First-principles data

When gaseous GeH3F⁻ (doublet, anion of: fluorogermane) is calculated with ωB97X-D3(BJ) (remark: the ion is at best metastable), the largest H-Ge-H angle is 105 degrees.